{"formula": "CuNi2Sn3", "sg": "R-3c, No. 167", "case": "same cell size and shape as Sn3CuAg2", "xc": "r²SCAN", "B_0 [GPa]": 29}
{"formula": "W3Si4", "sg": "I4/mmm", "xc": "PET-OMAD-S (machine-learned potential)", "B_0 [GPa]": 224}
{"formula": "VCo7", "sg": "P-6m2", "xc": "SevenNet-l3i5 (machine-learned potential)", "B_0 [GPa]": 161}
{"formula": "AlCo3Sc2", "sg": "P6_3/mmc, No. 194", "xc": "PBEsol", "B_0 [GPa]": 150}
{"formula": "Ag7Cu", "sg": "I4/mmm, No. 139", "xc": "r²SCAN", "B_0 [GPa]": 108}
{"formula": "Cl5NiTl2", "sg": "I4mm, No. 107", "xc": "r²SCAN", "B_0 [GPa]": 18}
{"formula": "AsS2SnY4", "sg": "P2/m, No. 10", "case": "same cell size and shape as Y4SnSbS2", "xc": "HSE06", "B_0 [GPa]": 62}
{"formula": "AgBr3Fr4", "sg": "Cmmm, No. 65", "xc": "PBEsol", "B_0 [GPa]": 11}
{"formula": "LiO4ScZn2", "sg": "I-42m, No. 121", "case": "same cell size and shape as LiZn2GaO4", "xc": "PBEsol", "B_0 [GPa]": 134}
{"formula": "AlNi12Sb3", "sg": "P4/mmm, No. 123", "case": "same cell size and shape as Ni12AlAs3", "xc": "r²SCAN", "B_0 [GPa]": 290}
{"formula": "Ca2S6Sc3", "sg": "C2/m, No. 12", "xc": "PBEsol", "B_0 [GPa]": 67}
{"formula": "OSeZn2", "sg": "P-4m2, No. 115", "xc": "PBEsol", "B_0 [GPa]": 94}
{"formula": "AlAuNb6", "sg": "Pm-3, No. 200", "xc": "PET-OMAD-S (machine-learned potential)", "B_0 [GPa]": 155}
{"formula": "VIr4Pd3", "sg": "I4/mmm", "case": "on the lattice of VIr4Ni3", "xc": "PET-OMat-S (machine-learned potential)", "B_0 [GPa]": 458}
{"formula": "LiNbO3", "sg": "R-3c", "case": "on the lattice of LiUO3", "xc": "r²SCAN", "B_0 [GPa]": 55, "observed": "unstrained LiNbO3 (R3c): bulk modulus = 112 GPa"}
{"formula": "ordered BeGe0.5Si0.5As2", "sg": "P1, No. 1", "xc": "PET-OMAD-S (machine-learned potential)", "B_0 [GPa]": 72}
{"formula": "CaYSe2", "sg": "R-3m", "xc": "SevenNet-l3i5 (machine-learned potential)", "B_0 [GPa]": 56}
{"formula": "Ge3Mg4Sr", "sg": "P4/mmm, No. 123", "xc": "MACE-MPA-0 (machine-learned potential)", "B_0 [GPa]": 47}
{"formula": "Br6SnTi", "sg": "C2/m, No. 12", "case": "same cell size and shape as SnZrBr6", "xc": "PET-OMat-S+D3(BJ) (machine-learned potential)", "B_0 [GPa]": 12}
{"formula": "IrMnNiTa", "sg": "Pmmm, No. 47", "xc": "PBEsol", "B_0 [GPa]": 237}
{"formula": "Ga2NbTa2", "sg": "P4/mbm, No. 127", "xc": "PBEsol", "B_0 [GPa]": 194}
{"formula": "Co2GaNi", "sg": "P4/mmm, No. 123", "xc": "PET-OMat-S (machine-learned potential)", "remark": "doubtful: the cell is unstable against strain in DFT", "B_0 [GPa]": 172}
{"formula": "Ag6CaPb2", "sg": "P4/mmm, No. 123", "xc": "MACE-MPA-0 (machine-learned potential)", "B_0 [GPa]": 46}
{"formula": "Mo2Zr Laves phase", "xc": "MACE-MPA-0 (machine-learned potential)", "B_0 [GPa]": 167, "observed": "bulk modulus = 200.4 GPa (C15, sample with 5% Mo second phase, 0.7% porosity, ultrasonic velocities)"}
{"formula": "GaIr2Mn", "sg": "P4/mmm, No. 123", "xc": "r²SCAN", "B_0 [GPa]": 239}
{"formula": "infinite-layer NiO2Y", "xc": "PBEsol", "B_0 [GPa]": 183}
{"formula": "Au4La3Si4Y", "sg": "C2/m, No. 12", "xc": "PET-OMat-S (machine-learned potential)", "B_0 [GPa]": 87}
{"formula": "AgPtRu6", "sg": "P2/m, No. 10", "case": "same cell size and shape as CoAgRu6", "xc": "r²SCAN", "B_0 [GPa]": 316}
{"formula": "Mo3Nb2Ta4", "sg": "P-3m1, No. 164", "xc": "SevenNet-0 (machine-learned potential)", "B_0 [GPa]": 216}
{"formula": "ordered Mg0.6Hg0.4S", "sg": "I-4m2, No. 119", "xc": "r²SCAN", "B_0 [GPa]": 60}
{"formula": "Sc3SnP2", "sg": "P63/mmc", "xc": "HISS", "B_0 [GPa]": 91}
{"formula": "Br6GeK2", "sg": "I4/m, No. 87", "case": "same cell size and shape as K2GeCl6", "xc": "r²SCAN", "B_0 [GPa]": 43}